Simulation summary

* CuMg₁₄AlO₁₆ (space group Pmmm): r2SCAN+SOC (remark: The undoped crystal's own electrons and holes change the coefficient by 10 μV/K or more up to 10¹⁸ per cm³ at 900 K, and the second set's often at heavier doping and lower temperature too. Those values hang on the gap, and on giving electrons and holes the same relaxation time. r2SCAN usually makes a gap too narrow. HSE06 gives these bands a gap of 2.64 eV) undoped conductivity over relaxation time (a, 900 K) 0.0065 ×10¹⁸ per Ω m s, undoped conductivity over relaxation time (b, 900 K) 0.0049 ×10¹⁸ per Ω m s, undoped conductivity over relaxation time (c, 900 K) 0.0046 ×10¹⁸ per Ω m s